We ran Boltzmann transport at a constant relaxation time (r²SCAN's bands fitted to HSE06's, with spin-orbit coupling) on Sb2Se3 in P-3m1 (temperature: 600, bands: hse06, doping: 19) and found that its thermopower at n = 10¹⁹ cm⁻³ and T = 600 K within the constant scattering time approximation is -199 uV/K, its electron inertial (conductivity) effective mass at 600 K for n = 10¹⁹ cm⁻³ is 0.22 mₑ, its N_v*K* (n-type, 10¹⁹ cm⁻³, 600 K) is 1.0, its maximum n-type power factor at 600 K (τ = 10 fs) is 7.4 μW/(cm K²), its peak thermoelectric power factor (PF) for electrons along the most favorable axis at 600 K with a constant relaxation time of 10 fs is 33.6 μW/(cm K²) and its peak σS² along the most favorable axis relative to σS² along the least favorable axis at equal n-type doping (600 K) is 1.9.

When Ca₂TiNbO₆ in R3̄ is calculated with r²SCAN+rVV10, the crystallographic density D_x is 4.49 g/cm^3, the energy above the convex hull of competing phases is 28 meV/atom, the E_coh per atom is 6.63 eV atom⁻¹ and the density of states at the Fermi energy is 0.25 per eV per atom.

When chalcopyrite BeGeAs₂ is calculated with strained cells' levels (r²SCAN, without spin-orbit coupling), the deformation potential constant E_1 for electrons is 1.3 eV.

When Y₂CF₂ in P6₃mc is calculated with HSE06, the theoretical electronic band gap is 1.8 eV.

When MgGa2GeN4 in Cmc21 is calculated with r²SCAN+rVV10, the energy above the convex hull of competing phases is 25 meV/atom.

When TlScS₂ in P6₃/mmc is calculated with r²SCAN+rVV10, the average volume per atom is 23 Å³ per atom.

When ZrNbC2 in P-3m1 is calculated with r2SCAN, the formation energy is -0.8 eV atom⁻¹.

When Ga₂SbP in I4̄2d is calculated with r2SCAN, the BTE-calculated LTC along the a axis at 300 K using r2SCAN is 28.56 W/mK, the lattice thermal conductivity along the b axis at 300 K (BTE, r2SCAN) is 28.56 W/mK, the lattice thermal conductivity κ_L in the c direction at 300 K from the phonon BTE with the r2SCAN functional is 25.44 W/mK, the Λ_50 at 300 K (phonon BTE, r2SCAN) is 295.5 nm, the Tr(κ_L)/3 of the isotopically pure material at 300 K (BTE, r2SCAN functional) is 28.63 W/mK and the 4ph share of heat-carrying phonon scattering at T = 300 K in r2SCAN is 14 %.

We ran HSE06 on SrB₂C₈ in C2/c and found that its average volume per atom is 12 Å³ per atom.

When SrPt₄P₆ in C2/c is calculated with Boltzmann equation in r²SCAN, the off-diagonal fraction κ_OD/κ_L at 300 K (BTE, r2SCAN) is 0.85 %, the κ_ph anisotropy ratio (max/min, 300 K, r2SCAN-BTE) is 1.24, the smallest principal value of the lattice thermal conductivity tensor at 300 K from the Boltzmann transport equation with r²SCAN is 12.73 W/mK, the mean relative phonon linewidth at 300 K (BTE, r2SCAN) is 0.38 % and the average κ_L (r2SCAN, 300 K) is 14.4 W/mK.

When LiCa5Mg9P9S in P3m1 is calculated with HSE06, the average volume per atom is 21 Å³ per atom.

We ran r²SCAN+rVV10 on MgAl₂Te₄ in Amm2 and found that its formation energy is -0.6 eV atom⁻¹.

We ran r2SCAN on NbCu₂ in P6/mmm (NSP calculation) and found that its average volume per atom is 14 Å³ per atom.

When ZnSi₃SbAs in P3̄m1 is calculated with r²SCAN+rVV10, the crystallographic density D_x is 4.13 g/cm^3 and the E_coh per atom is 3.66 eV atom⁻¹.

We ran strained cells' stresses (r²SCAN+rVV10) on Ag₂ZnSiTe₄ in I4̄ (temperature: 300, bands: hse06, carriers: electrons, doping: 19) and found that its longitudinal (P-wave) modulus fed into AMSET is 73 GPa.

We ran r²SCAN, for the best-conducting or the mean polarisation on Li3Y13O10N6 in R3m and found that its lowest plasmon energy for the most conductive or the average polarisation is 1.95 eV.